DFT results

Formula & Space group & Method & Result \\
\hline
SrRh2As2 & I4/mmm & PBEsol & clean-limit coherence length 195 nm; λ⟨ω²⟩ 123 meV²; relative spread of the superconducting gap Δ$_{k}$ across the Fermi surface 87 %; λ$_{L}$ (clean limit) 61 nm; logarithmically averaged phonon energy ħω_log 9.6 meV \\
Bi$_{2}$ILaO$_{4}$ & P4/mmm, #123 & r2SCAN+D4 & E$_{f}$ -2.10 eV atom⁻¹ \\